DFT results

## atomic H on the TiN(100) surface, H coverage 9.8 atoms/nm² (7 per cell), most weakly bound adatom at its most stable site, the rest staying adsorbed
rev-vdW-DF2 results
remark: metastable, as a structure with two adatoms bonded lies lower
max. host atom displacement (combined effect of all H in the cell): 0.24 Å
host deformation energy E_def (per cell, all H atoms combined): 1.14 eV

## transition state for N diffusion into Ni/Si-terminated NiSi(010), axes b < a < c, the most weakly bound atom of an adsorbed layer of 10.4 N atoms/nm² (6 per cell), with the others left on the surface, between its most stable site on the surface and that up to 2.15 Å deep
rev-vdW-DF2 results
remark: the saddle leads to a state with a displaced host atom
max. host atom displacement (combined effect of all N in the cell): 1.83 Å
host deformation energy E_def (per cell, all N atoms combined): 5.16 eV

## atomic oxygen incorporated interstitially just below the (111)-oriented Rh surface, O coverage 14.2 atoms/nm² (8 per cell), most weakly bound atom at its most stable site 2.15–4.3 Å below the surface, the rest staying adsorbed
rev-vdW-DF2 results
max. host atom displacement (combined effect of all O in the cell): 0.35 Å
host deformation energy E_def (per cell, all O atoms combined): 2.44 eV

## atomic oxygen incorporated interstitially just below the (10-10)-oriented Ru surface, least strongly bound atom of the O adlayer (14.4 nm⁻², 10 per cell), lowest-energy site at a depth of up to 2.15 Å, other adatoms remaining on the surface
rev-vdW-DF2 results
max. host atom displacement (combined effect of all O in the cell): 0.54 Å
host deformation energy E_def (per cell, all O atoms combined): 3.05 eV